{"formula": "H-terminated 4H-SiC(0001) (one H per surface Si atom)", "case": "etch step (*C)Si(OH)3 + H2O(g) → *CH + Si(OH)4(g) (H2O breaking the last Si-C back bond; once the site has reacted with 2 H2O), 0.98 nm² surface cell", "xc": "HSE06-D3(BJ)//r2SCAN+rVV10", "remark": "may include the relief of strain in an etched pit; on the hexagonally stacked one of this polytype's two terraces", "calculated E_LUMO − E_HOMO of the reacted thin slab (surface states counted, any gas product removed) [eV]": 3.40, "position of the slab's highest occupied electronic level after the step and loss of any gaseous product (vacuum level set to zero) [eV]": -6.41, "bottom of the slab's unoccupied states relative to vacuum at the end of the step, with any evolved gas removed [eV]": -3.01}